Simulation summary

According to r2SCAN+rVV10//rev-vdW-DF2, the reaction O2* → 2 O* on Ir(111) precovered with 1.9 (MeCp) per nm² (1.61 nm² cell) (remark: the same calculation in rev-vdW-DF2 missed its lab check on clean surfaces' barriers) has an activation barrier from the adsorbed reactant of 0.17 eV and a reverse activation barrier from the separately adsorbed products of 2.69 eV. At the optB88-vdW//rev-vdW-DF2 level, the loss of one H atom from adsorbed CCHCH$_2$CCCH$_2$CH$_2$CO to the Ru(0001) surface, leaving CCHCHCCCH$_2$CH$_2$CO* and H* (remark: the same calculation in rev-vdW-DF2 missed its lab check) shows an activation barrier from the adsorbed reactant of 0.75 eV.